At the r2SCAN+rVV10 level, the reaction Ru* + 2 HCl(g) + 2 PMe3(g) → RuCl2(PMe3)2(g) + H2(g) at the added Ru atom (originally bonded to 3 Ru) on Ru(0001) with a single adatom (1.57 nm² surface cell) (remark: not checked against measurements) shows an overall reaction energy per atom removed of -3.26 eV.
At the DFT-r2SCAN level, a H–O defect pair (H_{i}–O_{P}) in ZB InP (global-minimum configuration found for each charge state) shows a relaxation volume (charge +2, Fermi level at the valence band top) of 11.6 Å³, a relaxation volume (charge +2, Fermi level at the conduction band bottom) of 39.0 Å³, a slope of the formation energy with tensile biaxial strain in the (001) plane (charge +2, Fermi level at the valence band top, minimum over orientations) of -61 meV/%, a slope of the formation energy with tensile biaxial strain in the (001) plane (charge +2, Fermi level at the valence band top, maximum over orientations) of -14 meV/%, a slope of the formation energy with tensile strain under uniaxial stress along [110] (charge +2, Fermi level at the valence band top, minimum over orientations) of -36 meV/% and a slope of the formation energy with tensile strain under uniaxial stress along [110] (charge +2, Fermi level at the valence band top, maximum over orientations) of 15 meV/%.